PET-OMAD-S (machine-learned potential) run on Hf3MoTi2N6 [C2/m, #12] finished: incompressibility = 272 GPa
WC run on Y2GeSiO7 [Cm, #8] finished: theoretical bandgap energy = 4.48 eV
revPBE run on TiSiC2 [P3m1, #156], cell parameters taken from ZrSiC2 finished: theoretical smallest direct gap = 1.376 eV
DFT (PBE) run on Cs2SnBr2I4 [Imm2, #44], +0.8% uniaxial strain parallel to [001] finished: mean atomic volume = 46.2 Å^3/atom
revPBE run on Mg2MoN2Br [P-6m2, #187] (remark: doubtful) finished: electronic density of states near the Fermi level (within about 0.2 eV) = 0.401 states/eV per atom
DFT (PBE) run on ordered Rb0.5K0.5Au3S2 [Cm, #8], -0.75% uniaxial strain parallel to [001] finished: hole effective mass mh* harmonically averaged over directions = 1.505 m₀, strain energy Es = 0.037 meV per atom, uniaxial stress (tension positive) = -0.051 GPa
rev-vdW-DF2 run on CsCl-type FeCo finished: net magnetization = 2.24 Bohr magnetons per atom [measured: saturation moment per atom 2.35 μB (CuZn type, 0 K, ordered state)]
DFT (PBEsol) run on MoCoSi [F-43m, #216], -2% (001) biaxial strain finished: mean atomic volume = 13.5 Å^3/atom
DFT (PBEsol) run on BeHg3Zn2S6 [Cm, #8] finished: electron effective mass m* = 0.09 m₀
rVV10 run on AlBN2 [Pmma, #51] finished: electron effective mass m* = 0.48 m₀
DFT (LDA) run on potassium hexachloroniobate(V) [F-43m, #216], +2.4% (001) biaxial strain finished: strain energy Es = 1.389 meV per atom, mean biaxial stress (tension positive) = 0.294 GPa
SevenNet-0 (machine-learned potential) run on YMnAs2 [P4/nmm, #129] finished: lowest ω_opt(Γ) (< 0 if imaginary) = 13.48 cm^-1